DFT results

formula & space group & system & theory & work function φ [eV] \\
\hline
CoMn & Pm-3m & (110) surface, 6.0 Å film & DFT (PBE) & 4.68 \\